First-principles data

r2SCAN+rVV10 gives tetragonal (P42/nmc) HfO2:Ca with Ca at a cation-site fraction of 3.12% and compensating V_O at an O-site fraction of 1.56% (-2% biaxial strain relative to the polar phase's (111) plane, lowest-energy orientation for this phase, one Hf31CaO63 SQS cell) (remark: the tetragonal cell is distorted, and is tetragonal only on average) a Born effective charge Z* of Ca (average) of 2.54 e, a Born effective charge Z* of Hf (average) of 5.08 e and a Born effective charge Z* of O (average) of -2.54 e.

r2SCAN+rVV10 predicts that polar orthorhombic (Pca21) Hf0.5Zr0.5O2 with Ca on 3.12% of the cation sites and compensating vacancies on 1.56% of the O sites ((001) film at -3% biaxial strain, one quasi-random Zr16Hf15CaO63 cell) has a Born effective charge Z* of Ca (average) of 2.57 e, a Born effective charge Z* of Hf (average) of 5.22 e, a Born effective charge Z* of Zr (average) of 5.31 e and a Born effective charge Z* of O (average) of -2.63 e.